Calculated properties

rhombohedral Na2LiSbCl6 [R3] was studied in r2SCAN+rVV10 shifted to the HSE06 gap, where its photon energy hν at the 1 per micron onset of direct absorption equals 4.41 eV, its calculated absorption onset relative to the band gap equals 0.12 eV, its photon energy hν at the 10 per micron onset of direct absorption equals 4.43 eV, its direct absorption coefficient at 589 nm equals 0.00 per μm and its η_max of an ideal 0.5 μm thick solar cell (direct transitions only) equals 0.0 %.